At the DFT-r2SCAN level, Al$_{3}$N$_{2}$As (P3m1) shows a ΔH$_{f}$ of -0.86 eV/atom.

At the DFT-PBEsol level, CsRbS2 (Imm2) (remark: without LO-TO splitting) shows a maximum zone-center phonon frequency (no LO-TO splitting) of 481 1/cm.